Calculated properties

| compound | space group | system | functional | work function Φ [eV] |
|---|---|---|---|---|
| (100)-oriented Ta5Au surface | Cmmm, no. 65 | 5.1 Å film | DFT-PBEsol | 4.1 |
| ScPdIn2 | - | (001) thin film, about 11 Å thick (on the ordered crystal's own axes), with Sn for the outermost In | BEEF-vdW | 4.6 |